Simulation summary

When CsKPdH₂ (Pnma) is calculated with r2SCAN, the ΔEf is -0.3 eV/atom.
We ran r2SCAN on LuIrIn₅ (P4/mmm) and found that its ΔEf is -0.4 eV/atom.
When NbRu2Zn (P4/mmm) is calculated with r2SCAN, the ΔEf is -0.3 eV/atom.
When Li2PtSe2 (Immm) is calculated with r2SCAN+rVV10, the ΔEf is -0.8 eV/atom.
We ran r2SCAN on FeCo₃H (Pm-3m) and found that its ΔEf is 0.0 eV/atom.
We ran r2SCAN on BaRh6B4 (P6/mmm) (no spin) and found that its ΔEf is -0.4 eV/atom.
We ran r2SCAN on V₂Re₃Ru₂Al₃ (P4mm) (spin-paired calculation) and found that its ΔEf is -0.5 eV/atom.
When Sc₂Fe₃Os (P6₃/mmc) is calculated with r2SCAN, the ΔEf is -0.3 eV/atom.